First-principles data

At the r²SCAN level, Sr2Ir3O8 (C2/m) shows a formation energy from the elements of -1.61 eV/atom.
At the HSE06 level, PtGeSe (Pca21) shows a formation energy from the elements of -0.67 eV/atom.